Computed values

[r2SCAN+rVV10] MeCHO adsorbed on bare α-MoO3(010), coverage 0.77 per nm², intact (remark: at best metastable, as a reacted form is lower in r2SCAN+rVV10): net atoms-in-molecules (Bader) charge on the adsorbate = 0.04 e, adsorption-induced change in vacuum level, ΔE_vac = -0.83 eV
[DFT-HSE06] F-for-O substitution in amorphous In-Zn oxide with 1 In to every 1 Zn (remark: a learned potential made the glass; not checked against measurements): site-to-site standard deviation of the oxygen vacancy filling energy (from ½F₂, charge +2 → +1, EF at the conduction band minimum) = 0.33 eV
[rev-vdW-DF2] O1-CoO₂ (remark: has imaginary modes; open d shells are described poorly without a U): ω_max (no LO–TO splitting) = 577 cm⁻¹, ZPE = 0.073 eV/atom, phonon entropy at 298 K per mole of formula units = 47.7 J/(mol K)
[ωB97M-V//r2SCAN+rVV10 with a CCSD(T) cluster correction] otherwise H-passivated C(111) diamond surface, reaction H(g) + Cl* → HCl(g) (abstraction by a radical) at a surface C atom, a neighbouring C bears H, 0.88 nm² cell (remark: not checked against measurements): reactant adsorption energy (negative if bound) = 0.01 eV, E(separated products) − E(separated reactants) = -0.66 eV, E_rxn with the gaseous product still adsorbed, relative to the separated reactants = -0.87 eV, desorption energy of the gas-phase product = 0.21 eV
[scalar-relativistic PBE0] an isolated pair of neutral Cu and Ba atoms, lowest electronic state found, head-on collision, by centre-of-mass energy (remark: not checked against measurements): closest-approach distance at 1 eV = 2.042 Å, closest-approach distance at 3 eV = 1.877 Å, closest-approach distance at 10 eV = 1.623 Å, closest-approach distance at 30 eV = 1.373 Å, closest-approach distance at 100 eV = 1.099 Å, closest-approach distance at 300 eV = 0.874 Å
[B2GP-PLYP-D3(BJ)//ωB97X-D3(BJ)] gas-phase dissociative electron attachment e⁻ + ZrF(NMe2) → ZrF + NMe2⁻ (remark: not checked against measurements; a ground state's spin is unsure; spin-contaminated): thermodynamic threshold (T = 0 K) = 3.45 eV
[DD-PBE0] interstitial H in amorphous In-Zn oxide (In:Zn = 1:3), mean over samples (remark: a learned potential made the glass; not checked against measurements): E_CBM − ε(+1/-1) for the lowest-energy site at each q (hydride only at q = -1) = -0.89 eV
[DFT-PBEsol] Mg at the coincidence interface of Rh(111) with Ti-terminated TiN(111), one solute atom per 1.00 nm², matched at 16:13 surface cells, rotated by 13.9°, TiN strained by -0.4% and -0.4% (remark: not checked against measurements; an idealized interface, with no sites tried inside the TiN): solute segregation energy to the lowest-energy site from a substitutional site in bulk Rh (negative if bound) = -0.15 eV
[LAK on r2SCAN geometries] amorphous In-Ga-Zn oxide (In:Ga:Zn = 1:3:2), O atom (bonded to 1 In and 3 Zn; 3.98 Å from the defect) at an O vacancy holding one H (charge -1; as H on metal; the missing O was bonded to 1 In and 3 Ga; nearest metals Ga at 1.8 Å, Ga at 2.2 Å, In at 2.2 Å, Ga at 2.4 Å and Ga at 3.0 Å) (remark: such values missed their lab check; a learned potential made the glass; metals trap two of the electrons, and in HSE06 such forms are almost never as stable as charge +1; includes a lasting rearrangement of the glass): ¹⁷O QCC (C_Q) = 1.83 MHz
[DFT-r2SCAN] S substituting for Ti at the (131) twin boundary in C54 TiSi2, one solute atom per 0.73 nm², with a the shortest axis and c the longest (remark: not checked against measurements): Rice-Wang change in cleavage work per impurity atom (negative when embrittling), impurity at its minimum-energy site on either cleaved surface = -3.60 eV, change in work of separation per unit area (solute at its most stable site on either fracture surface) = -0.79 J/m², free-surface segregation energy ΔE_seg^FS in TiSi₂, relative to the solute on a substitutional bulk site, for the most stable site on either fracture surface (negative = segregation favored) = -4.39 eV
[r2SCAN with HSE06 band edges] diamond cubic Si, Pt(Si) center: minimum stable charge state = -1 e
[ωB97M-V//ωB97X-D3(BJ)] gas-phase dissociative electron attachment e⁻ + tBuF → CH3CFCH3 + CH3⁻, parent molecule: tert-butyl fluoride (remark: not checked against measurements): thermodynamic threshold (T = 0 K) = 3.78 eV
[HSE06 on r2SCAN geometries] InSb (space group F-43m), coherent twin boundary on (111), a rotation twin, under 2% compressive biaxial strain in the plane (remark: not checked against measurements): fault energy per unit area = 12.4 mJ/m²
[DFT-r2SCAN] zinc blende GaN co-doped with 16.7% Zn and 16.7% Si on the cation sites, stress-free, one quasi-random Ga32Zn8Si8N48 cell (remark: the same calculation in HSE06 missed its lab check): calculated energy band gap (counting any defect levels) = 2.0 eV
[HISS] oxygen interstitial defect in a-In-Zn-O, In/Zn = 1/5, at a site where it rests at charge 0 as a peroxide ion, with O bonded to In at 2.19 Å, Zn at 2.32 Å, and O bonded to Zn at 1.99 Å, Zn at 2.02 Å, In at 2.34 Å (remark: a learned potential made the glass; not checked against measurements, and a related check on crystals missed; one site in one model; includes a lasting rearrangement of the glass): transition level ε(0/2-) measured down from the CBM = 1.56 eV, transition level ε(0/2-) measured from the VBM = 1.36 eV
[ωB97M-V/SMD//B3LYP-D4] the aqueous cleavage of the Si-N bond of Si(NHSiH3)3-NH2 (a cluster model of silicon nitride) by water (helped by ethylenediamine), 3 further explicit waters, etchant at 1 mol/L, associative path (remark: this method missed its lab check; the change with temperature is unreliable; ωB97M-V's Si-N barriers are far below those from measured etch rates): ΔG‡(80 °C, largest rise from reactants or any earlier minimum) = 76.4 kJ mol⁻¹, log10 of the pseudo-first-order Eyring rate constant per bond in s⁻¹ at 80 °C and 1 mol/L etchant = 1.6
[r2SCAN+rVV10] a 2-atom W cluster on bare RuO2(110), lowest form found, including any reaction with the surface (remark: this method missed its lab check; it reacts with the surface, and a lower structure may well be missing; the slab's magnetism may be an artefact): −E_form per atom of the adsorbed cluster, relative to isolated adatoms (positive = stable) = -1.29 eV, ΔE per atom relative to bulk metal = -0.21 eV, Eb/n relative to isolated gas-phase atoms (positive = bound) = 8.56 eV
[B2GP-PLYP-D3(BJ)//ωB97X-D3(BJ)] vapor-phase elimination of atomic O from GaOI to give GaI (remark: not checked against measurements): BDE(0 K) = 3.32 eV
[r2SCAN+rVV10] rearranged form of amorphous Si3N4 with F and NH, after replacing 5.2 N per nm² by 3 F each, 1.16 nm² cell (remark: a rebuilt layer, which a real surface needn't reach; one patch of a glass that a learned potential made): valence-band maximum (VBM) of the upper half-slab on the absolute vacuum scale = -7.98 eV, CBM of the slab's upper half vs. vacuum = -2.74 eV
[r2SCAN+rVV10] free-standing Hf₀.₅Zr₀.₅O₂ slab (parent phase: polar orthorhombic Pca21, orientation: (011), cation layers: 8), polar axis c, Hf and Zr in alternate planes, with 5 H2O taken up on each face per 37 Å² cell (remark: not checked against measurements; includes the effect of the field from its faces' net charge): excess stress per surface in the direction of the 5.25 Å cell edge (positive values tensile) = -1.48 N/m, surface excess stress per side of the slab, at right angles to the 5.25 Å cell axis (negative if compressive) = -2.85 N/m, magnitude of the excess shear force per unit length per face along the 5.25 Å cell edge = 0.22 N/m
[rev-vdW-DF2] W(110) slab with a single N-for-W substitution at 2.2 Å depth, N relaxes off the site: N z-coordinate relative to the top atoms of the clean slab (positive towards vacuum) = -1.18 Å, N off-centering distance = 1.45 Å, nearest N–W separation = 2.06 Å, Bader effective charge of N = -1.39 e, maximal displacement magnitude among host atoms = 0.39 Å
[PBE0-D3(BJ)//ωB97X-D3(BJ)] the gas-phase dissociation MoCl5(NMe3) → MoCl5 + NMe3 (remark: not checked against measurements): BDE(0 K) = 0.86 eV
[r2SCAN on r2SCAN+rVV10 geometries] amorphous SiO₂ bearing 4.1 OH groups per square nanometer, O atom (in H2HfO2; bonded to H and Hf; one of 2 alike) of the adsorbed product of the step O-H* + O-Hf(OH)3* → (O)2Hf(OH)2* + H2O (earlier: HfCl4 binds at O-H and loses Cl as HCl, then H2O replaces the grafted group's Cl with OH, releasing HCl (three times)), coverage 0.69 per nm² (remark: one small patch, and a learned potential made the glass; the surface is metastable, as it has a lower form; the product may have lower forms): O Bader charge (ground state) = -1.29 e, Bader charge of O with the core hole (hole charge included) = -0.88 e, increase in the adsorbate's Bader electron population with the core hole (an overestimate of the charge transfer) = 0.21
[ωB97M-V//ωB97X-D3(BJ)] electron-induced heterolytic cleavage TaCl₃Br → TaCl₃⁺ + Br⁻ in the gas phase (remark: not checked against measurements): thermodynamic threshold (T = 0 K) = 7.98 eV